Calculated properties

crystal & space group & method & single-crystal elastic constant C33 [GPa] & single-crystal elastic constant C44 [GPa] & ħω_p (directional average) [eV] & intraband plasma energy for polarisation parallel to the basal plane [eV] & ω_p ∥ c [eV] & bulk resistivity × MFP, directional mean [10⁻¹⁶ Ω m²] \\
\hline
Nb2Mo3 & I4/mmm & PBEsol & 416.6 & 73.10 & 7.327 & 7.546 & 6.868 & 7.893 \\